First-principles data

HSE06 with spin–orbit coupling gives hole carriers in BaYAgTe₃ (Cmcm, No. 63) a highest power factor normalised by the relaxation time at 300 K of 3.6 ×10¹⁰ W/(m K² s), a highest power factor normalised by the relaxation time at 600 K of 12 ×10¹⁰ W/(m K² s) and a highest power factor normalised by the relaxation time at 900 K of 21 ×10¹⁰ W/(m K² s).